First-principles data

[r2SCAN+rVV10] non-crystalline ZrO2, reaction Zr-O + H2S → Zr-SH + H-O of one molecule with one Zr-O bond, at one 2.23 Å bond picked for a low transition state, with the attacked Zr bonded to 6 O, and the leaving O to 4 Zr at angles of 96°, 100° and 121° to the bond, in the product (remark: a learned potential made the glass; other bonds change too; the attacked bond doesn't fully break): Bader charge on Zr at the site of attack = 2.61 e, q_Bader(leaving O) = -1.36 e, Bader effective charge of the S atom originating from the molecule = -0.70 e, q_Bader(transferred H) = 0.60 e